formula, system, theory, remark, isotropic ¹⁷⁷Hf hyperfine coupling a [MHz], axial ¹⁷⁷Hf hyperfine coupling b (A∥ = a + 2b) [MHz]
baddeleyite-type hafnium(IV) oxide, "niobium-on-hafnium substitution next to a barium-on-hafnium substitution, charge 0, spin 1/2, about C1 symmetry, nucleus: Hf with 7 O at 2.00 to 2.77 Å, 2.77 Å from the atom with the most spin", PBEsol on HSE06 geometries, this charge is never the stable one; the isotropic part lacks core polarization, -11.8, 0.03